Simulation summary

* Mg at the Σ5 (310)[001] symmetric tilt grain boundary in bcc Mo, one solute atom per 0.78 nm²: DFT-PBEsol (remark: only its sign in r2SCAN was checked against measurements) Rice-Wang change in the work of separation per solute atom (negative if embrittling) (solute at its most stable site on either fracture surface) -2.00 eV
* Mg at the Σ7 (21-30)[0001] symmetric tilt grain boundary in hcp Ru, one solute atom per 0.61 nm²: DFT (r2SCAN) (remark: only its sign was checked against measurements; the host has moments that may be an artifact) Rice-Wang change in the work of separation per solute atom (negative if embrittling) (solute at its most stable site on either fracture surface) -0.67 eV, change in the work of separation per area (solute at its most stable site on either fracture surface) -0.18 J/m²
* W solute atom at the [1-10]-axis Σ11 symmetric tilt CSL boundary on the (113) plane of fcc Cu, solute coverage of one atom per 0.85 nm²: RPBE (remark: only its sign in r2SCAN was checked against measurements) Rice-Wang change in the work of separation per solute atom (negative if embrittling) (solute left where the cleavage finds it) 1.45 eV